Simulation summary

monoclinic indium gallium zinc oxide InGaZnO₄ (#10), Hf-O pair (Hf_In–Oᵢ), Ga and Zn ordered in rows, charge +2, spin 1/2, on the In site with 6 O at a mean 2.19 Å, about Cs symmetry / DD-PBE0 on HSE06 geometries / net spin on all the Ga atoms: 0.00 electrons / net spin on all the Hf atoms: -0.01 electrons / net spin on all the In atoms: 0.01 electrons / net spin on all the O atoms: 1.00 electrons / net spin on all the Zn atoms: 0.00 electrons